α-quartz O<sub>2</sub>Si, Tc<sub>Si</sub>, charge 0, spin 1/2, about C2 symmetry, nucleus: O with 1 Si at 1.62 Å and 1 Tc at 1.85 Å, 1.85 Å from the atom with the most spin, mean of 2 alike | hybrid DFT (HSE06) (remark: the ground state is unsure) | principal ¹⁷O hyperfine value (smallest in size) 7.21 MHz | principal ¹⁷O hyperfine value (middle in size) 9.95 MHz | principal ¹⁷O hyperfine value (largest in size) -21.1 MHz | core-polarization part of the isotropic ¹⁷O hyperfine coupling 6.42 MHz
ferroelectric orthorhombic HfO<sub>2</sub>, C<sub>O</sub>-Mg<sub>Hf</sub> pair, charge +1, spin 1/2, on the O site with 3 Hf at a mean 2.10 Å, about C1 symmetry, nucleus: O with 1 C at 1.41 Å, 2 Hf at 2.16 to 2.32 Å and 1 Mg at 2.34 Å, 1.41 Å from the atom with the most spin | hybrid DFT (HSE06) (remark: the electron may be partly the host's own) | principal ¹⁷O hyperfine value (smallest in size) 0.41 MHz | principal ¹⁷O hyperfine value (middle in size) 1.91 MHz | principal ¹⁷O hyperfine value (largest in size) -40.8 MHz | core-polarization part of the isotropic ¹⁷O hyperfine coupling 10.0 MHz
ordered Hf<sub>0.5</sub>Zr<sub>0.5</sub>O<sub>2</sub> in Pc, no. 7, Al<sub>Hf</sub>-Ga<sub>Hf</sub> pair, polar orthorhombic phase, Hf and Zr in alternate (001) planes, charge -1, spin 1/2, about C1 symmetry, nucleus: O with 1 Ga at 1.90 Å, 1 Zr at 2.16 Å and 1 Hf at 2.22 Å, 2.91 Å from the atom with the most spin | hybrid DFT (HSE06) (remark: this charge is never the stable one) | principal ¹⁷O hyperfine value (smallest in size) -0.50 MHz | principal ¹⁷O hyperfine value (middle in size) -0.63 MHz | principal ¹⁷O hyperfine value (largest in size) -13.2 MHz | core-polarization part of the isotropic ¹⁷O hyperfine coupling 3.34 MHz
MgO, Sc<sub>Mg</sub>-Sc<sub>Mg</sub> pair, charge 0, spin 1, about D2h symmetry, nucleus: O with 6 Mg at 2.08 to 2.11 Å, 4.7 Å from the atom with the most spin, mean of 2 alike | hybrid DFT (HSE06) | principal ¹⁷O hyperfine value (smallest in size) -0.88 MHz | principal ¹⁷O hyperfine value (middle in size) -0.89 MHz | principal ¹⁷O hyperfine value (largest in size) -1.28 MHz | core-polarization part of the isotropic ¹⁷O hyperfine coupling 0.02 MHz
monoclinic O<sub>2</sub>Zr in P2<sub>1</sub>/c, no. 14, C<sub>O</sub>-Ga<sub>Zr</sub> pair, charge 0, spin 1/2, on the O site with 3 Zr at a mean 2.09 Å, about C1 symmetry, nucleus: O with 1 C at 1.43 Å and 3 Zr at 2.17 to 2.30 Å, 1.43 Å from the atom with the most spin | hybrid DFT (HSE06) (remark: this charge is never the stable one) | principal ¹⁷O hyperfine value (smallest in size) 3.79 MHz | principal ¹⁷O hyperfine value (middle in size) 6.54 MHz | principal ¹⁷O hyperfine value (largest in size) -39.8 MHz | core-polarization part of the isotropic ¹⁷O hyperfine coupling 11.2 MHz
InP, O<sub>P</sub>-O<sub>P</sub> pair, charge +1, spin 1/2, about Cs symmetry, nucleus: O with 3 In at 2.21 Å, part of the defect, 3.05 Å from the atom with the most spin | hybrid DFT (HSE06) (remark: this charge is never the stable one) | principal ¹⁷O hyperfine value (smallest in size) -42.7 MHz | principal ¹⁷O hyperfine value (middle in size) -42.8 MHz | principal ¹⁷O hyperfine value (largest in size) -59.0 MHz | core-polarization part of the isotropic ¹⁷O hyperfine coupling 3.72 MHz
HfSiO4 in I41/amd, Fe on Hf's site, charge -1, spin 5/2, about D2d symmetry, nucleus: O with 1 Si at 1.62 Å, 1 Fe at 2.07 Å and 1 Hf at 2.23 Å, 2.07 Å from the atom with the most spin, mean of 4 alike | hybrid DFT (HSE06) | principal ¹⁷O hyperfine value (smallest in size) -11.4 MHz | principal ¹⁷O hyperfine value (middle in size) -12.8 MHz | principal ¹⁷O hyperfine value (largest in size) -18.8 MHz | core-polarization part of the isotropic ¹⁷O hyperfine coupling 1.84 MHz
theta-Al<sub>2</sub>O<sub>3</sub>, Hf<sub>Al</sub>-N<sub>O</sub> pair, charge -1, spin 1/2, on the Al site with 6 O at a mean 1.93 Å and the O site with 4 Al at a mean 1.93 Å, about Cs symmetry, nucleus: O with 2 Al at 1.75 to 1.80 Å and 1 Hf at 2.04 Å, 2.04 Å from the atom with the most spin, mean of 2 alike | hybrid DFT (HSE06) | principal ¹⁷O hyperfine value (smallest in size) -26.9 MHz | principal ¹⁷O hyperfine value (middle in size) -27.4 MHz | principal ¹⁷O hyperfine value (largest in size) -51.6 MHz | core-polarization part of the isotropic ¹⁷O hyperfine coupling 4.80 MHz
beta-Ga<sub>2</sub>O<sub>3</sub> in C2/m, no. 12, K<sub>Ga</sub>, charge +2, spin 2, on the Ga site with 4 O at a mean 1.84 Å, about C1 symmetry, nucleus: O with 2 Ga at 1.87 to 1.96 Å and 1 K at 2.36 Å, 3.69 Å from the atom with the most spin | hybrid DFT (HSE06) (remark: a lower, rearranged state exists; the ground state is unsure) | principal ¹⁷O hyperfine value (smallest in size) 15.7 MHz | principal ¹⁷O hyperfine value (middle in size) 16.2 MHz | principal ¹⁷O hyperfine value (largest in size) -76.8 MHz | core-polarization part of the isotropic ¹⁷O hyperfine coupling 26.2 MHz
N<sub>2</sub>OSi<sub>2</sub> in Cmc2<sub>1</sub>, no. 36, B<sub>Si</sub>-C<sub>N</sub> pair, charge -1, spin 1/2, about C1 symmetry, nucleus: O with 2 Si at 1.62 to 1.64 Å, 2.8 Å from the atom with the most spin | hybrid DFT (HSE06) | principal ¹⁷O hyperfine value (smallest in size) -18.6 MHz | principal ¹⁷O hyperfine value (middle in size) -18.7 MHz | principal ¹⁷O hyperfine value (largest in size) -27.0 MHz | core-polarization part of the isotropic ¹⁷O hyperfine coupling 1.72 MHz
cubic Y2O3 in Ia-3, vacancy of O next to a vacancy of Y, charge -2, spin 1/2, on the Y site with 6 O at a mean 2.28 Å, about C1 symmetry, nucleus: O with 4 Y at 2.25 to 2.30 Å, 6.26 Å from the atom with the most spin | hybrid DFT (HSE06) | principal ¹⁷O hyperfine value (smallest in size) -8.25 MHz | principal ¹⁷O hyperfine value (middle in size) -8.30 MHz | principal ¹⁷O hyperfine value (largest in size) -13.1 MHz | core-polarization part of the isotropic ¹⁷O hyperfine coupling 1.13 MHz
rutile GeO<sub>2</sub>, Ru<sub>Ge</sub>, charge +1, spin 3/2, about D2h symmetry, nucleus: O with 2 Ge at 1.90 to 1.95 Å and 1 Ru at 1.91 Å, 1.91 Å from the atom with the most spin, mean of 4 alike | hybrid DFT (HSE06) | principal ¹⁷O hyperfine value (smallest in size) -0.20 MHz | principal ¹⁷O hyperfine value (middle in size) 5.32 MHz | principal ¹⁷O hyperfine value (largest in size) -16.4 MHz | core-polarization part of the isotropic ¹⁷O hyperfine coupling 6.04 MHz
zircon (O<sub>4</sub>SiZr), La<sub>Zr</sub>, charge +1, spin 1, about C1 symmetry, nucleus: O with 1 Si at 1.66 Å and 2 Zr at 2.20 to 2.30 Å, 2.26 Å from the atom with the most spin | hybrid DFT (HSE06) (remark: the defect's images may have set the spin's place) | principal ¹⁷O hyperfine value (smallest in size) 1.31 MHz | principal ¹⁷O hyperfine value (middle in size) 2.06 MHz | principal ¹⁷O hyperfine value (largest in size) -84.5 MHz | core-polarization part of the isotropic ¹⁷O hyperfine coupling 24.3 MHz
tetragonal O<sub>3</sub>SrTi, Ir<sub>Ti</sub>, charge +2, spin 3/2, about C1 symmetry, nucleus: O with 2 Ti at 1.87 to 2.05 Å and 2 Sr at 2.67 to 2.69 Å, 4.28 Å from the atom with the most spin, mean of 2 alike | hybrid DFT (HSE06) (remark: some of the distortion may be the host's own) | principal ¹⁷O hyperfine value (smallest in size) 0.17 MHz | principal ¹⁷O hyperfine value (middle in size) 0.19 MHz | principal ¹⁷O hyperfine value (largest in size) -1.70 MHz | core-polarization part of the isotropic ¹⁷O hyperfine coupling 0.44 MHz
OZn, Pt<sub>Zn</sub>, charge -1, spin 1/2, about Cs symmetry, nucleus: O with 3 Zn at 1.95 Å and 1 Pt at 2.29 Å, 2.29 Å from the atom with the most spin | hybrid DFT (HSE06) | principal ¹⁷O hyperfine value (smallest in size) -86.4 MHz | principal ¹⁷O hyperfine value (middle in size) -86.6 MHz | principal ¹⁷O hyperfine value (largest in size) -152 MHz | core-polarization part of the isotropic ¹⁷O hyperfine coupling 17.3 MHz